Simulation summary

We ran r2SCAN on Y5PdCu4 in P4/mmm and found that its modulus of rigidity is 35.9 GPa, its Young's modulus (Y) is 93.5 GPa, its Poisson ratio (ν) is 0.30, its mass density is 6.39 g/cm3, its inverse volume compressibility is 78.6 GPa and its universal elastic anisotropy index is 0.00.

When LaCoZr2N4 in Cmcm is calculated with r2SCAN, the modulus of rigidity is 116 GPa, the Young's modulus (Y) is 292 GPa, the Poisson ratio (ν) is 0.26, the mass density is 7.07 g/cm3, the inverse volume compressibility is 200 GPa and the universal elastic anisotropy index is 0.07.

We ran r2SCAN on Ti7Sn4 in R-3m and found that its modulus of rigidity is 46.4 GPa, its Young's modulus (Y) is 121 GPa, its Poisson ratio (ν) is 0.31, its mass density is 6.37 g/cm3, its inverse volume compressibility is 103 GPa and its universal elastic anisotropy index is 1.6.

We ran r2SCAN+U on CsMoP2O7 in P2_1/c and found that its modulus of rigidity is 36.8 GPa, its Young's modulus (Y) is 91.7 GPa, its Poisson ratio (ν) is 0.25, its mass density is 4.00 g/cm3, its inverse volume compressibility is 59.4 GPa and its universal elastic anisotropy index is 1.2.

We ran r2SCAN+rVV10 on Sr2InBiN in P4/mmm and found that its modulus of rigidity is 37.6 GPa, its Young's modulus (Y) is 91.5 GPa, its Poisson ratio (ν) is 0.22, its mass density is 6.59 g/cm3, its inverse volume compressibility is 53.2 GPa and its universal elastic anisotropy index is 0.09.

We ran r2SCAN on Ba3Ga2GeSi in Imm2 and found that its modulus of rigidity is 24.3 GPa, its Young's modulus (Y) is 59.9 GPa, its Poisson ratio (ν) is 0.23, its mass density is 5.00 g/cm3, its inverse volume compressibility is 37.1 GPa and its universal elastic anisotropy index is 0.55.

We ran r2SCAN+rVV10 on Sn5SbTe4 in I4/m and found that its modulus of rigidity is 24.8 GPa, its Young's modulus (Y) is 63.5 GPa, its Poisson ratio (ν) is 0.28, its mass density is 6.60 g/cm3, its inverse volume compressibility is 48.1 GPa and its universal elastic anisotropy index is 2.2.

When CaZnOS in Cmc2_1 is calculated with r2SCAN, the modulus of rigidity is 38.5 GPa, the Young's modulus (Y) is 99.1 GPa, the Poisson ratio (ν) is 0.29, the mass density is 3.62 g/cm3, the inverse volume compressibility is 77.5 GPa and the universal elastic anisotropy index is 0.27. When CaZnOS (hexagonal, P63mc) is measured, the density is 3.66 g/cm³ (calculated from lattice parameters).

When SrIr2SnSb in P4/nmm is calculated with r2SCAN, the modulus of rigidity is 40.9 GPa, the Young's modulus (Y) is 110 GPa, the Poisson ratio (ν) is 0.35, the mass density is 10.8 g/cm3, the inverse volume compressibility is 120 GPa and the universal elastic anisotropy index is 0.12.

We ran r2SCAN on PdPt4Zn5 in P4/mmm and found that its modulus of rigidity is 70.4 GPa, its Young's modulus (Y) is 188 GPa, its Poisson ratio (ν) is 0.34, its mass density is 14.3 g/cm3, its inverse volume compressibility is 190 GPa and its universal elastic anisotropy index is 0.74.

We ran r2SCAN+rVV10 on C13H9BCl3N in P-1 and found that its modulus of rigidity is 4.6 GPa, its Young's modulus (Y) is 12.4 GPa, its Poisson ratio (ν) is 0.34, its mass density is 1.64 g/cm3, its inverse volume compressibility is 12.4 GPa and its universal elastic anisotropy index is 4.3.

We ran r2SCAN on Sc4RhIr2 in R-3m and found that its modulus of rigidity is 48.7 GPa, its Young's modulus (Y) is 130 GPa, its Poisson ratio (ν) is 0.34, its mass density is 8.52 g/cm3, its inverse volume compressibility is 132 GPa and its universal elastic anisotropy index is 0.63.